First-principles data

An O atom (of a hydroxyl; neighbours Ga at 1.98 Å (which has 5 O), In at 2.03 Å (4 O); H at 0.990 Å; 0.99 Å from the defect) at interstitial H (charge +1; as a hydroxyl; nearest metals In at 2.4 Å, Ga at 2.4 Å, Ga at 2.5 Å, In at 2.6 Å and In at 3.8 Å) in a-InGaO (In:Ga = 1:1) was studied in DFT-r2SCAN (remark: such values missed their lab check; a learned potential made the glass), where its nuclear quadrupole coupling constant C_Q of ¹⁷O equals 6.59 MHz and its EFG asymmetry parameter η equals 0.30.
Within rev-vdW-DF2, solid Cr(C6H5F)(CO)3 (C6H5F has SMILES Fc1ccccc1) (4 formula units per primitive cell of the P21/c molecular crystal) is found to have a mass per unit volume of 1.781 g/cm³, a cell edge length parallel to the unique axis of 10.992 Å and a lowest optic mode frequency at the Brillouin-zone centre of 23 cm^-1.